- Ba2 Cu1 Zn1 (space group P4/mmm, tetragonal), in the Ba₂AuCu lattice: MS1 electronic DOS in a window of about ±0.2 eV centered on the Fermi energy 1.096 states/eV per atom
- Rh1 V1 Zn1 (space group P4/nmm, tetragonal), (001)-plane biaxial strain: -2%: PBEsol (remark: doubtful: the average over energy may be far from the value at the Fermi level itself, and can even change the other way) electronic DOS in a window of about ±0.2 eV centered on the Fermi energy 0.656 states/eV per atom
- Mg1 Pd1 Pt1 Sn1 (space group F-43m, cubic): r²SCAN electronic DOS in a window of about ±0.2 eV centered on the Fermi energy 0.338 states/eV per atom, Fermi velocity averaged over the Fermi surface 9.951 10⁵ m/s, unscreened plasma energy averaged over polarisation directions 7.355 eV, (ρλ)_avg over directions 9.309 10⁻¹⁶ Ω m²
- Al2 Ni1 (space group Cmmm, orthorhombic): HSE06 electronic DOS in a window of about ±0.2 eV centered on the Fermi energy 0.321 states/eV per atom
- HfZrTi2As2 (space group I4mm), at 5 GPa: PBEsol electronic DOS in a window of about ±0.2 eV centered on the Fermi energy 0.486 states/eV per atom
- Au1 Ba1 In3 (space group I4mm, tetragonal), +2% (110) biaxial strain, out-of-plane dimension fixed: optPBE-vdW electronic DOS in a window of about ±0.2 eV centered on the Fermi energy 0.450 states/eV per atom, energy relative to the unstrained structure 6.248 meV per atom, mean biaxial stress (tension positive) 1.745 GPa
- Fe1 Nb3 Rh2 (space group P4/mmm, tetragonal): PBEsol electronic DOS in a window of about ±0.2 eV centered on the Fermi energy 1.020 states/eV per atom, electron spin polarization in an energy window around E_F -2.13 %, shear modulus (VRH average) 69.81 GPa, polycrystalline Young's modulus (Hill) 190.4 GPa, C11 341.9 GPa, C12 148.2 GPa
- As1 Ge1 P1 Zn1 (space group R3m, rhombohedral), at 2 GPa: r2SCAN+SOC electronic DOS in a window of about ±0.2 eV centered on the Fermi energy 0.041 states/eV per atom
- In2C (space group P63/mmc): r2SCAN+SOC electronic DOS in a window of about ±0.2 eV centered on the Fermi energy 0.058 states/eV per atom
- V5 W3 (space group Cmmm, orthorhombic): HSE06 electronic DOS in a window of about ±0.2 eV centered on the Fermi energy 0.961 states/eV per atom
- Al2 Si1 Ti3 Zr3 (space group P-62m, hexagonal): HSE06 electronic DOS in a window of about ±0.2 eV centered on the Fermi energy 0.696 states/eV per atom
- S4 Sc2 Ti1 (space group Cmmm, orthorhombic): r²SCAN (remark: doubtful: a missing or small moment may come from starting with too little spin, or none) electronic DOS in a window of about ±0.2 eV centered on the Fermi energy 0.661 states/eV per atom
- Hf4CN3 (space group Cmmm): PBEsol electronic DOS in a window of about ±0.2 eV centered on the Fermi energy 0.268 states/eV per atom
- Ag1 Au6 Pd1 (space group Cmmm, orthorhombic): r²SCAN electronic DOS in a window of about ±0.2 eV centered on the Fermi energy 0.301 states/eV per atom
- Ag2 Hg1 Se2 Si1 Te2 (space group Fmm2, orthorhombic): LDA electronic DOS in a window of about ±0.2 eV centered on the Fermi energy 0.061 states/eV per atom
- O4 Pb1 Pt1 (space group Cmmm, orthorhombic): r2SCAN+rVV10 electronic DOS in a window of about ±0.2 eV centered on the Fermi energy 0.145 states/eV per atom
- NiWP2 (space group P63/mmc): SOGGA electronic DOS in a window of about ±0.2 eV centered on the Fermi energy 0.248 states/eV per atom
- F2 K3 N4 Rb1 (space group Cm, monoclinic): r²SCAN electronic DOS in a window of about ±0.2 eV centered on the Fermi energy 0.470 states/eV per atom
- TiVMo2N2 (space group Imm2): vdW-DF3-opt2 electronic DOS in a window of about ±0.2 eV centered on the Fermi energy 0.533 states/eV per atom
- Bi1 Pb2 Sr1 (space group P4/mmm, tetragonal), +1.6% (110) biaxial strain, out-of-plane dimension fixed: LDA (VWN) (remark: doubtful) electronic DOS in a window of about ±0.2 eV centered on the Fermi energy 0.572 states/eV per atom
- Ag2 Cu1 Si1 (space group P4/mmm, tetragonal): PBEsol+SOC electronic DOS in a window of about ±0.2 eV centered on the Fermi energy 0.320 states/eV per atom, Fermi velocity averaged over the Fermi surface 9.193 10⁵ m/s
- Sb4 Y2 Zn1 (space group P-4m2, tetragonal): optB88-vdW electronic DOS in a window of about ±0.2 eV centered on the Fermi energy 0.347 states/eV per atom
- Si2 Ta1 Zr2 (space group P4/mbm, tetragonal): PBEsol electronic DOS in a window of about ±0.2 eV centered on the Fermi energy 0.411 states/eV per atom, shear modulus (VRH average) 114.9 GPa, polycrystalline Young's modulus (Hill) 280.8 GPa, C11 336.9 GPa, C12 88.26 GPa, C13 108.7 GPa
- L12 Ni₃Ge, uniaxial strain ε = +0.8% along [111]: r2SCAN-L electronic DOS in a window of about ±0.2 eV centered on the Fermi energy 0.620 states/eV per atom, Fermi velocity averaged over the Fermi surface 1.428 10⁵ m/s, energy relative to the unstrained structure 0.595 meV per atom, uniaxial stress σ (positive in tension) 2.188 GPa